amorphous Ga-Zn oxide (Ga:Zn = 5:1), O atom (bonded to 3 Ga; 3.99 Å from the defect) at an O vacancy (charge 0; the missing O was bonded to 3 Ga; nearest metals Ga at 1.3 Å, Ga at 1.4 Å, Ga at 3.0 Å, Ga at 3.2 Å and Ga at 3.5 Å); DFT (r2SCAN) (remark: not checked against measurements; a learned potential made the glass; includes a lasting rearrangement of the glass; with the core hole its sign may differ); O 1s BE shift (initial state only) vs. mean O BE of the defect-free film 0.56 eV; initial-state O 1s core-level shift (CLS) from the same atom's binding energy in the pristine structure 0.09 eV
amorphous multicomponent oxide with In, Ga and Zn cations in a mole ratio of 1:3:6, O atom (bonded to 1 Ga and 3 Zn; 3.09 Å from the defect) at interstitial H (charge +1; as a hydroxyl; nearest metals Ga at 2.4 Å, Zn at 2.6 Å, Zn at 2.6 Å, Ga at 2.8 Å and Zn at 3.1 Å); DFT (r2SCAN) (remark: not checked against measurements; a learned potential made the glass; without the cell's charged background, about 0.2 eV higher per unit of positive charge; with the core hole its sign may differ); O 1s BE shift (initial state only) vs. mean O BE of the defect-free film 0.93 eV; initial-state O 1s core-level shift (CLS) from the same atom's binding energy in the pristine structure 0.27 eV
amorphous In-Ga-Zn oxide (In:Ga:Zn = 5:1:6), O atom (bonded to 1 In and 3 Zn; 3.67 Å from the defect) (the lower in shift of 2 such) at interstitial H (charge +1; as a hydroxyl; nearest metals Zn at 2.2 Å, In at 2.5 Å, Zn at 2.5 Å, In at 2.5 Å and In at 2.6 Å); DFT (r2SCAN) (remark: not checked against measurements; a learned potential made the glass; without the cell's charged background, about 0.2 eV higher per unit of positive charge; with the core hole its sign may differ); O 1s BE shift (initial state only) vs. mean O BE of the defect-free film -0.02 eV; initial-state O 1s core-level shift (CLS) from the same atom's binding energy in the pristine structure 0.13 eV
indium gallium oxide (amorphous, 3 In per 1 Ga), O atom (bonded to 3 In and 1 Ga; 3.99 Å from the defect) at interstitial H (charge +1; as a hydroxyl; nearest metals Ga at 2.4 Å, In at 2.6 Å, In at 2.7 Å, In at 3.4 Å and In at 3.6 Å); DFT (r2SCAN) (remark: not checked against measurements; a learned potential made the glass; without the cell's charged background, about 0.2 eV higher per unit of positive charge; with the core hole its sign may differ); O 1s BE shift (initial state only) vs. mean O BE of the defect-free film 0.76 eV; initial-state O 1s core-level shift (CLS) from the same atom's binding energy in the pristine structure 0.21 eV
amorphous multicomponent oxide with In, Ga and Zn cations in a mole ratio of 2:3:1, O atom (bonded to 1 In and 2 Ga; 3.40 Å from the defect) at interstitial H (charge -1; as H on metal; nearest metals Ga at 1.7 Å, Zn at 1.8 Å, Ga at 2.7 Å, Ga at 3.1 Å and In at 3.2 Å); DFT (r2SCAN) (remark: not checked against measurements; a learned potential made the glass; usually not the lowest form at this charge; without the cell's charged background, about 0.2 eV higher per unit of positive charge; with the core hole its sign may differ); O 1s BE shift (initial state only) vs. mean O BE of the defect-free film 0.21 eV; initial-state O 1s core-level shift (CLS) from the same atom's binding energy in the pristine structure -0.02 eV
amorphous InGaZnO4 (cooled at 3 K/ps), O atom (bonded to 2 Ga and 1 Zn; 3.11 Å from the defect) at an O vacancy holding one H (charge -1; as H on metal; the missing O was bonded to 1 In, 1 Ga and 1 Zn; nearest metals Ga at 1.6 Å, In at 1.9 Å, Zn at 1.9 Å, Ga at 3.2 Å and In at 3.5 Å); DFT (r2SCAN) (remark: not checked against measurements; a learned potential made the glass; metals trap two of the electrons, and in HSE06 such forms are almost never as stable as charge +1; includes a lasting rearrangement of the glass; without the cell's charged background, about 0.2 eV higher per unit of positive charge; with the core hole its sign may differ); O 1s BE shift (initial state only) vs. mean O BE of the defect-free film 0.07 eV; initial-state O 1s core-level shift (CLS) from the same atom's binding energy in the pristine structure 0.03 eV
indium gallium oxide (amorphous, 1 In per 2 Ga), O atom (bonded to 1 In and 3 Ga; 3.24 Å from the defect) at an O vacancy (charge 0; the missing O was bonded to 1 In and 2 Ga; nearest metals Ga at 1.2 Å, In at 2.2 Å, Ga at 2.6 Å, Ga at 2.8 Å and Ga at 3.5 Å); DFT (r2SCAN) (remark: not checked against measurements; a learned potential made the glass; with the core hole its sign may differ); O 1s BE shift (initial state only) vs. mean O BE of the defect-free film 0.26 eV; initial-state O 1s core-level shift (CLS) from the same atom's binding energy in the pristine structure -0.32 eV
amorphous multicomponent oxide with In, Ga and Zn cations in a mole ratio of 1:1:4, O atom (neighbours Ga at 1.86 Å (which has 4 O), Zn at 1.93 Å (4 O), In at 2.13 Å (3 O); 2.64 Å from the defect) at an O vacancy (charge 0; the missing O was bonded to 1 In and 2 Zn; nearest metals Zn at 1.6 Å, Zn at 1.7 Å, In at 1.8 Å, Zn at 2.8 Å and In at 3.0 Å); DFT (r2SCAN) (remark: not checked against measurements; a learned potential made the glass; with the core hole its sign may differ); O 1s BE shift (initial state only) vs. mean O BE of the defect-free film -0.34 eV; initial-state O 1s core-level shift (CLS) from the same atom's binding energy in the pristine structure -0.80 eV
amorphous-phase Ga₂O₃, O atom (bonded to 3 Ga; to 4 Ga without the defect; 2.51 Å from the defect) at interstitial H (charge -1; as a hydroxyl; nearest metals Ga at 2.4 Å, Ga at 2.5 Å, Ga at 2.7 Å, Ga at 2.9 Å and Ga at 3.2 Å); DFT (r2SCAN) (remark: not checked against measurements; a learned potential made the glass; metals trap two of the electrons; includes a lasting rearrangement of the glass; without the cell's charged background, about 0.2 eV higher per unit of positive charge; with the core hole its sign may differ); O 1s BE shift (initial state only) vs. mean O BE of the defect-free film -0.09 eV; initial-state O 1s core-level shift (CLS) from the same atom's binding energy in the pristine structure -1.39 eV
amorphous multicomponent oxide with In, Ga and Zn cations in a mole ratio of 1:3:2, O atom (bonded to 2 Ga and 1 Zn; 3.58 Å from the defect) at an O vacancy (charge 0; the missing O was bonded to 2 In and 1 Ga; nearest metals In at 1.3 Å, In at 1.8 Å, Ga at 2.9 Å, Zn at 3.3 Å and Zn at 3.5 Å); DFT (r2SCAN) (remark: not checked against measurements; a learned potential made the glass; with the core hole its sign may differ); O 1s BE shift (initial state only) vs. mean O BE of the defect-free film 0.09 eV; initial-state O 1s core-level shift (CLS) from the same atom's binding energy in the pristine structure 0.04 eV
amorphous In-Ga-Zn oxide (In:Ga:Zn = 2:1:3), O atom (bonded to 2 In, 1 Ga and 1 Zn; 3.12 Å from the defect) at interstitial H (charge -1; as a hydroxyl; nearest metals Zn at 2.3 Å, Zn at 2.4 Å, Zn at 2.5 Å, Zn at 2.6 Å and In at 2.8 Å); DFT (r2SCAN) (remark: not checked against measurements; a learned potential made the glass; metals trap two of the electrons, and in HSE06 such forms are almost never as stable as charge +1; includes a lasting rearrangement of the glass; without the cell's charged background, about 0.2 eV higher per unit of positive charge; with the core hole its sign may differ); O 1s BE shift (initial state only) vs. mean O BE of the defect-free film 0.41 eV; initial-state O 1s core-level shift (CLS) from the same atom's binding energy in the pristine structure 0.36 eV
indium gallium oxide (amorphous, 1 In per 5 Ga), O atom (bonded to 3 Ga; 2.92 Å from the defect) at interstitial H (charge -1; as H on metal; nearest metals Ga at 1.5 Å, Ga at 2.7 Å, Ga at 2.9 Å, In at 3.2 Å and Ga at 3.3 Å); DFT (r2SCAN) (remark: not checked against measurements; a learned potential made the glass; usually not the lowest form at this charge; includes a lasting rearrangement of the glass; without the cell's charged background, about 0.2 eV higher per unit of positive charge; with the core hole its sign may differ); O 1s BE shift (initial state only) vs. mean O BE of the defect-free film 0.22 eV; initial-state O 1s core-level shift (CLS) from the same atom's binding energy in the pristine structure 0.19 eV